Computed values

r2SCAN+rVV10 predicts that amorphous Si0.59Zr0.24Al0.17O1.915 (remark: a learned potential made the glass) has a dens. of 3.101 g/cm3, a modulus of elasticity of 83.4 GPa, an avg. CN of cations of 4.44, a mean bond length ⟨d⟩ of 1.796 Å and an energy of formation from the elements of -3.12 eV per atom.
r2SCAN+rVV10 predicts that amorphous Si0.1Te0.9O2 (remark: a learned potential made the glass) has a dens. of 5.377 g/cm3, a modulus of elasticity of 46.3 GPa, an avg. CN of cations of 4.08, a mean bond length ⟨d⟩ of 1.934 Å and an energy of formation from the elements of -1.26 eV per atom.